Simulation summary

Calculations on AlMnNi2C in P4/mmm with HSE06 yield a formation energy of -0.09 eV per atom.

With PBEsol, we obtain for LiLaRu2O6 in P4/mmm a formation energy of -1.75 eV per atom.

With r2SCAN, we obtain for Pb5Si8C in R3m a formation energy of 0.51 eV per atom.

With HSE06, we obtain for Ca2AlBiO6 in Fm-3m a formation energy of -2.23 eV per atom.

Calculations on SbSeO in I4/mmm with r2SCAN yield a formation energy of -0.66 eV per atom.

Calculations on CsBe4As3 in P4/mmm with LDA yield a formation energy of -0.28 eV per atom.

Calculations on Rh2BiAsS2 in P21 with r2SCAN yield a formation energy of -0.58 eV per atom.

With OFR2, we obtain for Nb2MnAu9 in P4/mmm (remark: doubtful: it includes the strain energy of another functional's geometry) a formation energy of 0.12 eV per atom.

Calculations on Mo3Cr5 in P4/mmm with LAK (remark: doubtful: it includes the strain energy of another functional's geometry) yield a formation energy of 0.46 eV per atom.

Calculations on Ca5Se4Te in I4/m with HSE06 yield a formation energy of -2.12 eV per atom.

Calculations on Li4SrAs2 in R-3m with PBEsol+D3(BJ) (remark: doubtful: it includes the strain energy of another functional's geometry) yield a formation energy of -0.89 eV per atom.

With r2SCAN, we obtain for In3Se in I4/mmm a formation energy of -0.13 eV per atom.

With SCAN, we obtain for Ga3BP4 in Amm2 (remark: doubtful: it includes the strain energy of another functional's geometry) a formation energy of -0.29 eV per atom.

Calculations on Pb3ZnS4 in P-43m with PBEsol yield a formation energy of -0.37 eV per atom.

With PET-OMat-S (machine-learned potential), we obtain for Ni2MnSb in P42/mmc a formation energy of 0.00 eV per atom.

Calculations on AgSc2CSn in P4/mmm with RPA@r2SCAN yield a formation energy of -0.36 eV per atom.